Calculated properties

Crystal  Case  Method  Remark  Share of the named motion in the band [%]
hydroxylated (-111) face of monoclinic-phase HfO<sub>2</sub> with singly coordinated OH at 2.3 nm⁻² and bridging OH at 2.3 nm⁻²  band of the Hf-O stretch of O bonded to Hf and Mo (mixed with the Hf-O stretch of OH bonded to three Hf; the lower in wavenumber of 2 such; one mode per cell) at the reacting site after the step O-H* + O-MoO2Cl* → (O)2MoO2* + HCl (earlier: MoO2Cl2 binds at O-H and loses Cl as HCl), simulation cell of 1.3 nm²  r2SCAN+rVV10  other bonds also changed, which the equation doesn't show; the product may have lower forms; less sure, as it couples to atoms that were held  50
clean (0001) surface of ruthenium  band of the rock of CH3 bonded to Ru and Si (mixed with the rock of CH3 bonded to Si; the 3rd highest in wavenumber of 3 such; 3 modes per cell) at the reacting site after the step SiHMe3 → SiMe3* + H*, simulation cell of 1.0 nm²  r2SCAN+rVV10  the product may have lower forms  68
clean (110) surface of molybdenum  band of the skeletal bend at CH bonded to two C and two Mo (the lower in wavenumber of 2 such; 2 modes per cell) at the reacting site before the step C5H5* → C5H4* + H* (earlier: Cp is adsorbed alone), simulation cell of 1.1 nm²  r2SCAN+rVV10  -  68
alpha-cristobalite SiO<sub>2</sub> (101) surface carrying 4.9 × 10¹⁴ single silanols/cm²  band of the bend of OH bonded to Hf and Si (mixed with the Si-O stretch of OH bonded to Si; bend of OH bonded to Si; the higher in wavenumber of 2 such; 2 modes per cell) at the reacting site before the step Hf-O-H* + ZnEt2 → Hf-O-ZnEt* + C2H6 (earlier: HfCl4 binds at O-H and loses Cl as HCl, then H2O replaces the grafted group's Cl with OH, releasing HCl (three times)), simulation cell of 1.6 nm²  r2SCAN+rVV10  -  36